At the DFT-r2SCAN level, C at the Σ3 (111)[1-10] symmetric tilt grain boundary in fcc Cu (substituting for Cu 1.2 Å from the boundary plane, one solute atom per 0.66 nm²) (remark: this method missed its lab check; the solute relaxes over 1 Å off that site) shows a segregation energy from an interstitial site in bulk Cu (negative if bound) of 0.95 eV.